Calculated properties

With hybrid DFT (HSE06), we obtain for a Na-for-Ga substitution (NaGa) in β-Ga2O3 [C2/m] (on the Ga site with 6 O neighbours at a mean 2.00 Å, net spin 2 μB at charge +2 and 1 μB at charge +1) (remark: from an extrapolated curve; such barriers missed their lab check, and real ones can be far lower) a classical barrier for electron capture at charge state +2 (configuration-coordinate diagram) of 1.81 eV.
With hybrid DFT (HSE06), we obtain for the H–O complex (H_i–O_N) in 2H-AlN (net spin 0 μB at charge +2 and 1 μB at charge +1, in a metastable form at charge +2) (remark: one charge is never the lowest (negative U); the pair isn't bound at some charges; the carrier changes its orbital on the way; one vibration describes it poorly; from an extrapolated curve; such barriers missed their lab check, and real ones can be far lower) a classical barrier for electron capture at charge state +2 (configuration-coordinate diagram) of 0.05 eV, a Marcus barrier for conduction-band electron capture by the +2 charge state of 0.07 eV and a Marcus barrier for hole capture in charge state +1 of 0.00 eV.
Calculations on a N-for-O substitution (NO) in A-La2O3 (net spin 2 μB at charge +3 and 1 μB at charge +2) with DFT (r2SCAN) (remark: one charge is never the lowest (negative U); from an extrapolated curve; such barriers missed their lab check, and real ones can be far lower) yield a classical barrier for electron capture at charge state +3 (configuration-coordinate diagram) of 1.17 eV.
Calculations on Mn on Ga's site next to a vacancy of N in wurtzite GaN [P63mc] (net spin 3 μB at charge +2 and 4 μB at charge +1) with HISS (remark: a lower electronic state was found; from an extrapolated curve; such barriers missed their lab check, and real ones can be far lower) yield a classical barrier for electron capture at charge state +2 (configuration-coordinate diagram) of 1.79 eV.
With DD-r2SCAN, we obtain for the Te–Pt complex (TeSi–PtSi) in c-Si (net spin 0 μB at charge +2 and 1 μB at charge +1) (remark: from an extrapolated curve; such barriers missed their lab check, and real ones can be far lower) a classical barrier for electron capture at charge state +2 (configuration-coordinate diagram) of 1.29 eV.
Calculations on N on O's site next to interstitial H in InGaZnO4 [P2/m] (with its cations ordered, on the O site with 2 Ga + 2 Zn neighbours at a mean 2.03 Å, net spin 1 μB at charge +1 and 0 μB at charge 0, in a metastable form at charge 0) with DD-r2SCAN (remark: one charge is never the lowest (negative U); the pair isn't bound at some charges; such barriers missed their lab check, and real ones can be far lower) yield a classical barrier for electron capture at charge state +1 (configuration-coordinate diagram) of 0.09 eV, a Marcus barrier for conduction-band electron capture by the +1 charge state of 0.08 eV, a classical thermal barrier for hole capture from the 1D configuration-coordinate model, starting charge state 0 of 0.36 eV and a Marcus barrier for hole capture in charge state 0 of 0.12 eV.
With DD-r2SCAN, we obtain for a Ta-for-Ti substitution (TaTi) in rutile TiO2 [P42/mnm] (net spin 0 μB at charge +1 and 1 μB at charge 0) (remark: depends on the cell's size; such barriers missed their lab check, and real ones can be far lower) a classical barrier for electron capture at charge state +1 (configuration-coordinate diagram) of 0.01 eV and a Marcus barrier for conduction-band electron capture by the +1 charge state of 0.03 eV.
With HISS, we obtain for a Co-for-Y substitution (CoY) in bixbyite Y2O3 (on the Y site with 6 O neighbours at a mean 2.28 Å, net spin 6 μB at charge +2 and 5 μB at charge +1, in a metastable form at charge +1) (remark: the same atoms are lower as another defect; the spin is unsure; a lower electronic state was found; the host also self-traps holes; such barriers missed their lab check, and real ones can be far lower) a classical thermal barrier for hole capture from the 1D configuration-coordinate model, starting charge state +1 of 0.00 eV and a Marcus barrier for hole capture in charge state +1 of 0.00 eV.